First-principles data

HSE06 predicts that TiRuTe (No. 216) has a calculated band gap of 1.70 eV.

HSE06 gives YZrAg4 (No. 65) a calculated band gap of 0.00 eV.

PBEsol gives Zn5S2SeTe2 (No. 119) (remark: doubtful) an orientationally averaged electronic relative permittivity ε_r,∞ of 7.747, an average κ_L at 300 K of 8.782 W m-1 K-1, a κ_lat ⊥ c at 300 K of 10.26 W m-1 K-1, an orientation-averaged phonon thermal conductivity at 300 K for isotopically pure material of 9.069 W m-1 K-1 and a static refractive index n(0) averaged over directions of 2.783.

PBEsol predicts that Sc2GeTe (No. 160) has a V/N of 22.7 A^3/atom.

LDA predicts that Fe2SiGe (P4/mmm) has a Θ_D (elastic) of 509.2 K.

HSE06 predicts that FeRuPt2 (No. 123) has a DOS within ~0.4 eV of E_F of 0.464 states/eV per atom, a spin polarisation near the Fermi level of 1.16 % and a largest local magnetic moment (spin contribution) of 3.666 Bohr magnetons.

OFR2 predicts that L12 CrNi3 (No. 221) has a DOS within ~0.4 eV of E_F of 1.246 states/eV per atom, a spin polarisation near the Fermi level of 59.44 % and a largest local magnetic moment (spin contribution) of 2.396 Bohr magnetons.

optB88-vdW predicts that KCdPO4 (No. 82) has a calculated min. direct gap of 3.365 eV.

LDA gives NbRh (No. 123) (-0.8% biaxial strain in the (100) plane) a calculated band gap of 0.00 eV. When unstrained NbRh (L1_0, P4/mmm) is measured, the band gap is 0 eV (a metal, no gap).

r²SCAN gives RbAuS (No. 63) a formation enthalpy of -0.89 eV per atom.

MACE-MPA-0 (machine-learned potential) gives Ca2HgSi (Fm-3m) a G_Hill of 27.19 GPa, a polycrystalline Young's modulus (Hill) of 66.59 GPa, an elastic stiffness constant C11 of 73.94 GPa, an elastic stiffness constant C12 of 23.48 GPa, an elastic stiffness constant C44 of 28.58 GPa and a VRH Poisson's ratio of 0.225.

HSE06 gives Ta2AlC (No. 160) (on the lattice of Ta2InC) a calculated band gap of 0.00 eV. In experiments on unstrained Ta2AlC (211 MAX phase, P63/mmc), the band gap is 0 eV (a metal, no gap).